First-principles data

Formula; Symmetry; System; Functional; Substitution energy [eV]
LiBGeO₄; #82; magnesium incorporated on the lithium sublattice (MgLi), biaxial ε_∥ = -1.2% on (001), doping level 1/8; DFT-PBEsol; 1.70
zinc-blende GaN; F-43m; As substituting for N, 1 in 27; DFT-PBE; 3.10